{"compound": "GaAl2Mo3Sb3", "space_group": "Fmm2, #42", "method": "r2SCAN+SOC", "volume per atom [Å³ per atom]": 17.1}
{"compound": "Ru3TaGe2", "space_group": "P4/mmm, #123", "system": "uniaxial [001] strain of +1.6%, laterally clamped", "method": "PET-OMat-S (machine-learned potential)", "remark": "without LO-TO splitting", "top zone-centre optical mode [cm^-1]": 242}
{"compound": "VMnGa", "space_group": "I4mm", "method": "LAK", "volume per atom [Å³ per atom]": 13.1}
{"compound": "InB3N4", "space_group": "P-43m, #215", "system": "biaxially strained by -1% in the (111) plane", "method": "GFN1-xTB (tight binding)", "volume per atom [Å³ per atom]": 8.1}
{"compound": "Pd4AuCuSn2", "space_group": "Amm2", "method": "r²SCAN", "near-Fermi-level density of states (DOS, window half-width ≈ 0.2 eV) [states/eV per atom]": 0.422}
{"compound": "Al3Ga3Sb5As", "space_group": "P3m1, #156", "method": "r²SCAN", "formation energy from the elements [eV/atom]": -0.27}
{"compound": "AlGa2In3P6", "space_group": "P-4m2, #115", "method": "PET-OMat-S (machine-learned potential)", "minimum optical phonon frequency ω_min at the Γ point (imaginary modes negative) [cm^-1]": 52.05, "isotropic average of the lattice thermal conductivity tensor at 300 K [W/m-K]": 33.25, "in-plane (⊥ c) lattice thermal conductivity at 300 K [W/m-K]": 38.53, "lattice thermal conductivity κ_L along c at 300 K [W/m-K]": 22.69, "directionally averaged lattice thermal conductivity at 300 K without isotope scattering [W/m-K]": 33.74}
{"compound": "ZnPt4La", "space_group": "P-6m2, #187", "method": "r²SCAN", "ρλ figure of merit for c-axis transport [10⁻¹⁶ Ω m²]": 10.99}
{"compound": "TlRbS", "space_group": "P3m1, #156", "method": "HSE06", "calculated bandgap energy [eV]": 2.15}
{"compound": "epsilon-W2C", "method": "LDA", "calculated bandgap energy [eV]": 0.00, "experimental value": "W2C (orthorhombic, Pbcn): band gap 0 eV (metallic, no gap)"}
{"compound": "SnAuHf6", "space_group": "Pm-3, #200", "method": "optB88-vdW", "remark": "doubtful: it includes the strain energy of another functional's geometry", "formation energy from the elements [eV/atom]": -0.24}
{"compound": "ZrS2", "space_group": "P63mc, #186", "system": "uniaxial [11-20] strain of +3%", "method": "LDA", "strain energy per atom [meV/atom]": 7.428, "σ_uniaxial (tensile > 0) [GPa]": 3.683}
{"compound": "VRb2F4", "space_group": "I4/mmm, #139", "system": "biaxially strained by +0.5% in the (001) plane", "method": "HSE06", "a-axis lattice constant [Å]": 4.210, "lattice parameter c [Å]": 13.91, "mass per unit volume [g/cc]": 4.013, "average nearest-neighbor distance [Å]": 2.304, "shortest center-to-vertex distance in the V coordination polyhedron [Å]": 2.086, "maximum distance from V to its first-shell neighbors [Å]": 2.105}
{"compound": "AgBO2", "space_group": "C2/c, #15", "method": "HSE06+D3", "remark": "without LO-TO splitting", "top zone-centre optical mode [cm^-1]": 1271}
{"compound": "α-LiIO3", "system": "(0001) plane strained biaxially by +1.6%, remaining dimensions unchanged", "method": "HSE06", "calculated bandgap energy [eV]": 5.18, "experimental value": "unstrained LiIO3 (P63): band gap 4.37 eV (298 K)"}
{"compound": "NiK2F2Br2", "space_group": "C2/m, #12", "method": "HSE06", "formation energy from the elements [eV/atom]": -2.12}
{"compound": "ilmenite-type ZnGeO3", "space_group": "R-3, #148", "system": "biaxially strained by +1.5% in the (11-20) plane", "method": "rigid-ion Morse (force field)", "volume per atom [Å³ per atom]": 9.9}
{"compound": "AlPt2CdBa", "space_group": "I-4m2, #119", "method": "HSE06", "minimum optical phonon frequency ω_min at the Γ point (imaginary modes negative) [cm^-1]": 62.17}
{"compound": "HgAgCuSiTe4", "space_group": "I-4, #82", "method": "r²SCAN", "formation energy from the elements [eV/atom]": -0.14}
{"compound": "GaRe3", "space_group": "Fm-3m, #225", "method": "r2SCAN-L", "calculated bandgap energy [eV]": 0.00}
{"compound": "ordered Ga0.5Al0.5As", "space_group": "P3m1, #156", "system": "biaxially strained by +1% in the (0001) plane", "method": "HSE06", "calculated bandgap energy [eV]": 1.46}
{"compound": "ZnRuNb", "space_group": "P63/mmc, #194", "method": "PBEsol", "minimum optical phonon frequency ω_min at the Γ point (imaginary modes negative) [cm^-1]": -161.2}
{"compound": "Au3V", "space_group": "I4/mmm, #139", "method": "LDA", "remark": "not the ground state", "near-Fermi-level density of states (DOS, window half-width ≈ 0.2 eV) [states/eV per atom]": 1.208, "mean magnitude of the group velocity on the Fermi surface [10⁵ m/s]": 1.993, "spin polarisation in the vicinity of the Fermi level [%]": 56.16, "maximum spin magnetic moment on a single atom [Bohr magnetons]": 1.742}
{"compound": "Cd3SeTe2", "space_group": "I-4m2, #119", "method": "PBEsol", "calculated lowest direct bandgap [eV]": 0.476}